First-principles data

r2SCAN molecular dynamics predicts that a lattice W atom given an initial recoil energy in Se2W (2H polytype, bonded to 6 Se, 150-atom cell at 0 K, at r2SCAN+rVV10's lattice, kicked along [1 -0.71 -0.29 -0.73], 24° from pointing at a bonded neighbour, on a line that passes 1.0 Å from the Se atom 2.3 Å ahead, one trajectory after a recoil of 27.1 eV) has a t(E_pot,max) of 171.0 fs, a PKA displacement at the potential energy maximum of 3.79 Å, a shortest Se-Se interatomic distance in the supercell during the trajectory of 2.00 Å, a d_min(Se–W) reached in the cell of 1.86 Å and a shortest W-W interatomic distance in the supercell during the trajectory of 2.30 Å.